Calculated properties

Formula; System; Functional; Remark; Harmonic wavenumber (intensity-weighted mean) [cm-1]
α-cristobalite SiO2(101) with 4.9 single silanols per nm²; "band of the bend of OH bonded to Hf and Si (mixed with the Si-O stretch of O bonded to Hf and Si; 2 modes per cell) at the reacting site after the step O-HfCl3* + MeNH2 → O-HfCl2(NHMe)* + HCl (earlier: HfCl4 binds at O-H and loses Cl as HCl), 1.6 nm² cell"; GGA-PBEsol; "such values missed their lab check in r2SCAN+rVV10; another conformer than in r2SCAN+rVV10; the product may have lower forms"; 1000